First-principles data

| Compound | Symmetry | Case | Functional | Remark | Result |
|---|---|---|---|---|---|
| reaction Me-amd* → CH3NC(CH3)NCH2* + H* on Ru(10-15) precovered with 17.7 Si per nm² | - | 1.35 nm² cell, Me-amd: N,N'-dimethylacetamidinate | r2SCAN+rVV10//rev-vdW-DF2 | the same calculation in rev-vdW-DF2 missed its lab check on clean surfaces' barriers; the surface itself rearranges; the layer is metastable; a lower path, on which other bonds change too, may exist | energy of the transition state less that on the clean surface, both relative to the gas 1.22 eV |
| MoSi2 | I4/mmm | anti-site disordering, LRO parameter η = 0.50 (η = 1 perfectly ordered, η = 0 random), spins initialized parallel | r2SCAN on PBEsol geometries | run without spin, though such a defect may be magnetic; the lattice partly rebuilt itself on relaxing; a cell changed shape, which a film might not allow; this functional tends to overestimate metals' moments; relaxed without spin | density of states at the Fermi level 0.34 states/(eV atom); energy above the perfect crystal 0.456 eV/atom |
| chlorine at the coincidence-lattice interface between the (111) face of Cu and the (110) face of W | - | solute replaces Cu, solute–interface distance 1.2 Å, concentration 1 atom per 1.11 nm², surface meshes matched 10:8, azimuthal rotation 5.3°, epitaxial strains in W of -0.3% and -2.3% | r²SCAN | not checked against measurements; an idealized interface, with no sites tried inside the W | segregation energy from a substitutional site in bulk Cu (negative if bound) -0.20 eV |
| gaseous TiC17H35NO5 in the saturated vapor over solid Ti2(C8H14NO2)2(OiPr)6 (C8H14NO2 has SMILES COCCN=C(C)C=C(C)[O-]) | - | molecular crystal, space group P-1, 1 formula unit per primitive cell, hypothetical packing copied from the Zr analogue | r2SCAN+rVV10//rev-vdW-DF2 | the same calculation in rev-vdW-DF2 missed its lab check on differences between like compounds; melting and decomposition are ignored; a very soft mode may overstate the entropy and pressure | mole fraction (at the temperature where the vapor pressure is 1 Torr) 1 |
| monoclinic Ga2O3 | - | V_O-Ca_Ga associate, charge 0, spin 1/2, on the O site with 3 Ga at a mean 1.91 Å and the Ga site with 6 O at a mean 2.00 Å, about C1 symmetry, nucleus: Ca with 5 O at 2.14 to 2.31 Å, part of the defect, 3.21 Å from the atom with the most spin | DD-PBE0 on HSE06 geometries | this charge is never the stable one; the isotropic part lacks core polarization | isotropic ⁴³Ca hyperfine coupling a -27.6 MHz; axial ⁴³Ca hyperfine coupling b (A∥ = a + 2b) -3.11 MHz |
| zinc-blende InSb | F-43m | K on In's site | HSE | - | distance from the K atom to its nearest neighbour, Sb (charge 0) 3.18 Å; displacement of the K atom from the lattice site (charge 0) 1.60 Å |
| 2H-MoTe2 (P63/mmc) with As on 6.25% of the Te sites (1.6×10²¹ cm⁻³) | - | bulk layered crystal, periodic array of neutral dopants, at the undoped r2SCAN+rVV10 lattice | r2SCAN+rVV10 | not checked against measurements | mean linear lattice strain if the cell were freed -0.661 %; lattice strain along c if the cell were freed -1.919 %; lattice strain perpendicular to c if the cell were freed -0.033 %; linear lattice strain per dopant density -4.08 Å³; computed change in the band gap from the dopants' lattice strain alone -0.100 eV |
| adsorbate-free (1-102) surface of alpha-phase Al2O3 | - | etch step *Al + *OH + HCl(g) → *Al-Cl + H2O(g) (HCl turning OH into H2O; once the site has reacted with 1 HCl), 1.22 nm² surface cell | r2SCAN+rVV10 | not checked against measurements; a higher saddle may lie on the way; includes a rearrangement after desorption; the saddle covers only a later part of the step | overall barrier (largest rise from any state to a later one, desorption included) 1.61 eV |
| AlN | - | Zr_Al-O_N associate, charge 0, spin 1, about Cs symmetry, nucleus: Al with 3 N at 1.88 to 1.93 Å and 1 O at 1.97 Å, 2.76 Å from the atom with the most spin | PBEsol on HSE06 geometries | the ground state is unsure; the isotropic part lacks core polarization | isotropic ²⁷Al hyperfine coupling a 32.9 MHz; axial ²⁷Al hyperfine coupling b (A∥ = a + 2b) 4.54 MHz |
| In-Ga-Zn oxide (amorphous, 1:3:2 metal atomic ratio) | - | O atom (bonded to 1 Ga and 3 Zn at 1.89 to 2.35 Å), pristine, quenched model 6 | r2SCAN with semicore states | such values missed their lab check; a learned potential made the glass | quadrupole coupling C_Q of ¹⁷O 3.44 MHz |
| reaction AlCpCl* → Al(Cp)* + Cl* on Al/Cu-terminated θ-CuAl2(101) | - | - | rev-vdW-DF2 | this method puts whole depositions too far uphill | reaction energy (each species adsorbed separately) -0.04 eV |
| 4-atom Ti cluster on β-Si3N4(10-10) with 4.5 NH2 and 4.5 NH per nm² | - | no reaction with the surface | r2SCAN+rVV10 | this method missed its lab check; may include a change of the surface itself; rests on an intact structure that is metastable against reacting with the surface; the flat form isn't level | energy of the heaped or upright form less the flat-lying form -0.43 eV |
| H interstitial near the amorphous HfO2/amorphous SiO2 interface | - | depth of 1.8 Å in amorphous HfO2 from interface 1, 1 O neighbor(s) in charge state +1, 2 Hf neighbor(s) in charge state -1 | HSE | one site in one model; the H stays a proton, with its electrons on the stack's own atoms; this method missed its lab check | isotropic Hf-177 hyperfine coupling of the atom with the most spin (charge state 0) 156.8 MHz |
| gas-phase ion-pair formation e⁻ + Si(NMe2)2 → Si(NMe2)⁻ + NMe2⁺ (rearranged) + e⁻ | - | - | CCSD(T)//ωB97X-D3(BJ) | not checked against measurements; a ground state's spin is unsure | thermochemical threshold energy at 0 K 9.18 eV |
| AlNi3 | Pm-3m | He_i defect, p(He) = 1 bar, compound formation neglected | PBEsol on rescaled r2SCAN geometries | not checked against measurements; run without spin, though r2SCAN would give the crystal moments | log10 of the solubility in He atoms per host atom (100 °C) -61.5; log10 of the solubility in He atoms per host atom (400 °C) -36.7; log10 of the solubility in He atoms per host atom (800 °C) -25.2 |
| TiSi2 | Cmcm | Br bound to the Ti vacancy | r2SCAN+rVV10 on rescaled r2SCAN geometries | not checked against measurements; the lowest interstitial has a host atom off its site, which may take a high barrier to reach | log10 of the vacancies per host atom needed to trap half of the Br (100 °C) -42.7; log10 of the vacancies per host atom needed to trap half of the Br (400 °C) -23.7; log10 of the vacancies per host atom needed to trap half of the Br (800 °C) -15.0 |
| the gas-phase ion-pair formation e⁻ + GaMe2(NC4H8) → GaMe(NC4H8)⁺ + CH3⁻ + e⁻ | - | ligand: pyrrolidino | CCSD(T)//ωB97X-D3(BJ) | not checked against measurements | thermochemical threshold energy at 0 K 9.26 eV |
| gaseous ZrI | - | name: zirconium monoiodide | G0W0@ωB97X-D3(BJ)//ωB97X-D3(BJ) | not checked against measurements; a ground state's spin is unsure | binding energy of occupied level 7 (counted from the highest, with levels of like energy grouped) 35.5 eV; binding energy of occupied level 8 (counted from the highest, with levels of like energy grouped) 37.0 eV |
| Pt2Al3 | P-3m1 | free-standing 2.99 nm thick (10-10) film, 25 atomic layers, both faces Al-terminated, 300 K, current along [1-210] | PBEsol + non-self-consistent spin-orbit coupling on rescaled r2SCAN geometries | not checked against measurements | ballistic conductance per width (Fermi level shifted by -0.2 eV) 18.2 G₀/nm; ballistic conductance per width (Fermi level shifted by -0.1 eV) 16.7 G₀/nm; ballistic conductance per width (Fermi level shifted by +0.1 eV) 15.5 G₀/nm; ballistic conductance per width (Fermi level shifted by +0.2 eV) 14.6 G₀/nm |
| an N vacancy with added F near the interface of SiO2 on the polar faces of GaN | - | 3.9 Å into the GaN from interface 1, the Ga face, (0001), of GaN against SiO2 | TASK | one site in one model; shallow levels aren't counted | stable charge with the Fermi level at the VBM of GaN 2 e; stable charge with the Fermi level at the CBM of GaN 0.00 e |
| MoP | P-6m2 | suspended (0001)-oriented film, 3.02 nm in thickness,, 19 atomic planes, Mo termination on each side, ordered H adsorption on the top surface at 5.5 atoms nm⁻² | r²SCAN | - | relaxed interlayer spacing (layers 1 and 2 from the top) 1.462 Å; relaxed interlayer spacing (layers 2 and 3 from the top) 1.641 Å; relaxed interlayer spacing (layers 3 and 4 from the top) 1.594 Å |
| H interstitial near the amorphous Al2O3/amorphous Si3N4 interface | - | distance to interface 2 = 1.1 Å, in a-Si3N4, CN(O) = 1 at q = +1, CN(Al) = 1 and CN(Si) = 1 at q = -1 | HSE | one site in one model; its depth differs with its charge | net spin moment (charge state +1) 0.00 μB; length of the H atom's shortest bond, to O (charge state +1) 0.974 Å; intrinsic atomic orbital (IAO) charge of the H atom (charge state +1) 0.39 e |
| 4H-SiC | - | F_i-Sc_Si associate, 4H polytype, charge -1, spin 1/2, on the quasi-cubic site of Si, about C1 symmetry, nucleus: F with 3 Si at 1.88 to 2.14 Å and 1 Sc at 2.11 Å, part of the defect, 2.21 Å from the atom with the most spin | PBEsol on HSE06 geometries | this charge is never the stable one; in a test radical the isotropic part was over 25% off the all-electron value | isotropic ¹⁹F hyperfine coupling a 16.2 MHz; axial ¹⁹F hyperfine coupling b (A∥ = a + 2b) 37.8 MHz |
| antipolar orthorhombic (Pbca) Hf0.5Zr0.5O2 co-doped with 12.5 cat.% Al and 6.25 cat.% W | - | unstressed, disorder represented by a single Hf13Zr13Al4W2O64 quasirandom cell | HSE06 on r2SCAN+rVV10 geometries | not checked against measurements | highest filled level relative to the polar Pca21 phase's (aligned at the anions) 0.09 eV; lowest empty level relative to the polar Pca21 phase's (aligned at the anions) 0.01 eV |
| amorphous indium-zinc oxide (2:1 In:Zn) | - | In atom (bonded to 6 O; 2.54 Å from the defect) at interstitial H (charge -1; as a hydroxyl; nearest metals Zn at 2.4 Å, In at 2.5 Å, Zn at 2.8 Å, Zn at 2.8 Å and Zn at 2.9 Å) | HSE06 on r2SCAN geometries | such values missed their lab check, which had only other elements; a learned potential made the glass; it may ionize in a larger cell; metals trap two of the electrons, and in HSE06 such forms are almost never as stable as charge +1; includes a lasting rearrangement of the glass | quadrupole coupling C_Q of ¹¹⁵In 130 MHz |
| aluminum (111) (clean starting surface, added chlorine coverage 10.9 nm⁻²) | - | recoil ejection of AlCl2 from the surface, AlCl2 given 3.154 eV along the outward surface normal as one unit, bound by 2 Al-Cl bonds, Al 1.96 Å beneath the top atom, 0.83 nm² cell, T = 0 K, one MD run, leaving fragment counted as the kicked atoms and any ligands that stayed on them, without those that detached | r2SCAN molecular dynamics | - | kinetic energy of the departing fragment along the normal (at 666.4 fs) 0.03 eV |
| gaseous Ru(OMe) | - | name: methoxoruthenium | binary-encounter-Bethe (BEB) theory on G0W0 levels//ωB97X-D3(BJ) | not checked against measurements | total electron-impact ionization cross section at 8 eV 0.168 Å²; total electron-impact ionization cross section at 10 eV 1.02 Å²; total electron-impact ionization cross section at 12 eV 2.23 Å²; total electron-impact ionization cross section at 15 eV 3.98 Å²; total electron-impact ionization cross section at 20 eV 6.73 Å²; total electron-impact ionization cross section at 30 eV 10.2 Å² |
| gas-phase addition of H2S to MoOCl4 to form Mo(OH)(SH)Cl4 | - | - | ωB97X-D3(BJ) | - | Hirshfeld charge on the Mo in the product 0.72 e |
| reaction Rh(CH2CHCHCH2)(Cp)* → Rh(CH2CHCCH2)(Cp)* + H* on Rh(211) precovered with 7.3 CO per nm² | - | surface cell area 1.78 nm² | r2SCAN+rVV10//rev-vdW-DF2 | the same calculation in rev-vdW-DF2 missed its lab check on clean surfaces' barriers; the slab's lower magnetic state isn't used | activation barrier from the adsorbed reactant 0.86 eV; energy of the transition state relative to the gas-phase reactant -2.76 eV |
| hydroxylated monoclinic HfO2(001), with 7.6 bridging OH per nm², then modified (OH replaced by F: 0.9 per nm²) | - | recoil ejection of HfF from the surface, HfF kicked as a unit along the outward surface normal, shared ligands included, bound by 5 Hf-O and 1 F-Hf bonds, Hf 1.75 Å below the topmost atom, 1.06 nm² supercell, T = 0 K | r²SCAN | on a coarse k-mesh that may miss the band edges | computed band gap of the slab (before the kick) 4.87 eV |
| hydroxylated monoclinic ZrO2(-111), with 4.5 bridging OH per nm² | - | N atom (bonded to 2 C and Hf, and to Zr of the surface; one of 2 alike) of intact adsorbed Hf(NMe2)4, coverage 0.75 per nm² | HSE06 ΔSCF on r2SCAN+rVV10 geometries | not checked against measurements; a bond of the surface opens | core-level N 1s binding-energy shift (relative to N bonded to 2 C and Hf in gaseous Hf(NMe2)4) -0.52 eV |
| zinc blende Si0.5Ge0.5 | F-43m | Cu_Si defect, atomically ordered alloy, net magnetization 0 μB/cell (q = -1), 1 μB/cell (q = -2) | DD-r2SCAN | the spin is unsure | mass-weighted displacement ΔQ between the charge states (-1/-2) 1.61 amu^½ Å; largest displacement of an atom between the charge states (-1/-2) 0.07 Å |